Calculated properties

1. orthorhombic Sr₂Ga₃ (space group Cmcm, #63): r²SCAN+D3(BJ) average DOS within approximately ±0.2 eV of the Fermi level 0.500 states/eV per atom
2. Mg₂Pd₄Sn₃, (001)-cut slab, thickness ≈ 9 Å, indexed as {0001} in the underlying hexagonal cell, Pb substituted for the outermost Sn: DFT-PBEsol average DOS within approximately ±0.2 eV of the Fermi level 0.410 states/eV per atom
3. tetragonal SrPtCuAs₂ (space group P4/nmm, #129): N12 average DOS within approximately ±0.2 eV of the Fermi level 0.262 states/eV per atom
4. (010)-oriented orthorhombic YHfNi₂Al₄ surface (space group Amm2, #38), d_slab = 10.1 Å: AM05 average DOS within approximately ±0.2 eV of the Fermi level 0.510 states/eV per atom
5. Ni₂AgIn₂, (0001)-cut slab, ca. 10 Å thick, in the ordered crystal's own setting: optPBE-vdW average DOS within approximately ±0.2 eV of the Fermi level 0.574 states/eV per atom
6. (101̄0)-oriented trigonal ScRu₃Sn₂ surface (space group P3̄m1, #164), d_slab = 3.9 Å: DFT-r2SCAN average DOS within approximately ±0.2 eV of the Fermi level 0.983 states/eV per atom
7. (112̄0)-oriented trigonal BaSrPt₂Ga₂ surface (space group P3̄m1, #164), d_slab = 10.9 Å: DFT-PBEsol average DOS within approximately ±0.2 eV of the Fermi level 0.544 states/eV per atom
8. (010)-oriented orthorhombic TiBi₂ surface (space group Fddd, #70), d_slab = 7.6 Å: DFT-PBEsol average DOS within approximately ±0.2 eV of the Fermi level 0.835 states/eV per atom
9. tetragonal Ca₄SnP (space group P4/mmm, #123): HISS+SOC average DOS within approximately ±0.2 eV of the Fermi level 0.342 states/eV per atom
10. monoclinic Sr₃Au₄Cu₂ (space group C2/m, #12): HSE12s average DOS within approximately ±0.2 eV of the Fermi level 0.328 states/eV per atom
11. (001)-oriented tetragonal TiVSn surface (space group I4/mmm, #139), d_slab = 7.1 Å: DFT-r2SCAN average DOS within approximately ±0.2 eV of the Fermi level 0.758 states/eV per atom
12. IrAuSn4, (101) film, about 11 Å thick ({111} on the underlying cubic axes): DFT (LDA) average DOS within approximately ±0.2 eV of the Fermi level 0.421 states/eV per atom
13. (101̄1)-oriented rhombohedral Nb₇Rh₆ surface (space group R3̄m, #166), d_slab = 13.3 Å: DFT-PBEsol average DOS within approximately ±0.2 eV of the Fermi level 1.083 states/eV per atom
14. Mn₃Sb, (111)-cut slab, thickness of about 9 Å, with substitution of the outermost Mn by Ni: DFT (LDA) average DOS within approximately ±0.2 eV of the Fermi level 1.240 states/eV per atom, spin polarisation in the vicinity of the Fermi level -45.48 %, largest single-site spin moment (m_max) 2.074 μB
15. (010)-oriented MnP-type VS surface, d_slab = 7.9 Å: DFT-r2SCAN average DOS within approximately ±0.2 eV of the Fermi level 1.006 states/eV per atom
16. (112̄0)-oriented rhombohedral SrMg₂Zn₂In₂ surface (space group R3̄m, #166), d_slab = 9.2 Å: r²SCAN+D3(BJ)+SOC average DOS within approximately ±0.2 eV of the Fermi level 0.423 states/eV per atom